{"formula": "half-Heusler IrTiAs", "sg": "F-43m", "case": "calculated at 300 K", "xc": "r²SCAN", "frequency below which heat is carried (50%) [cm-1]": 72, "frequency below which heat is carried (90%) [cm-1]": 137}
{"formula": "orthorhombic PdSe2", "sg": "Pbca", "case": "at 600 K", "xc": "r²SCAN+rVV10", "frequency below which heat is carried (50%) [cm-1]": 48, "frequency below which heat is carried (90%) [cm-1]": 160}
{"formula": "Sr5CaTe6", "sg": "C2/m", "case": "at 300 K", "xc": "r²SCAN+rVV10", "frequency below which heat is carried (50%) [cm-1]": 51, "frequency below which heat is carried (90%) [cm-1]": 89}
{"formula": "NiBa2O4", "sg": "I4/mmm", "case": "calculated at 300 K", "xc": "r²SCAN+U", "frequency below which heat is carried (50%) [cm-1]": 62, "frequency below which heat is carried (90%) [cm-1]": 210}
{"formula": "half-Heusler BiCoHf", "case": "calculated at 300 K", "xc": "r²SCAN", "frequency below which heat is carried (50%) [cm-1]": 80, "frequency below which heat is carried (90%) [cm-1]": 128}
{"formula": "Nd2MoO4(SeO3)2", "sg": "P-1", "case": "at 300 K", "xc": "r²SCAN", "frequency below which heat is carried (50%) [cm-1]": 44, "frequency below which heat is carried (90%) [cm-1]": 125}
{"formula": "Ta2O5", "sg": "Cm", "case": "at 300 K", "xc": "r²SCAN", "frequency below which heat is carried (50%) [cm-1]": 56, "frequency below which heat is carried (90%) [cm-1]": 257}
{"formula": "Y3CuSiSe7", "sg": "P63", "case": "at 600 K", "xc": "r²SCAN", "frequency below which heat is carried (50%) [cm-1]": 36, "frequency below which heat is carried (90%) [cm-1]": 112}